Computed values

| formula | case | theory | remark | adsorption energy before reaction (negative if bound) [eV] | reaction energy (from the separated reactants to the product, at the best site found) [eV] |
|---|---|---|---|---|---|
| Si(111) with one F on each top Si atom | etch step (*Si)3SiF + CF3(g) → (*Si)2SiF(CF3) + *Si• (CF3• breaking the Si-Si back bond), 1.15 nm² surface cell | RPBE//r2SCAN+rVV10 | not checked against measurements | 0.15 | 0.58 |